Calculated properties

YPt3 on GaN(10-10); DFT-r2SCAN; interfacial energy γ 0.86 J m-2
ErPt2 on AlGaAs2(110); DFT-r2SCAN; interfacial energy γ 0.47 J m-2
ZrGe deposited on 6H-SiC(000-1); DFT-r2SCAN; interfacial energy γ 1.85 J m-2
RhSn deposited on AlP(110); DFT-r2SCAN; interfacial energy γ 0.95 J m-2
HfSi deposited on In2AsP(110); DFT-r2SCAN; interfacial energy γ 0.69 J m-2
GdSi2 deposited on Si(110), with interfacial Pt; DFT-r2SCAN; interfacial energy γ 0.17 J m-2
NbCr2 on CdS(000-1); DFT-r2SCAN; interfacial energy γ 0.20 J m-2
Ba deposited on AlGaN2(000-1); DFT-r2SCAN; interfacial energy γ 0.56 J m-2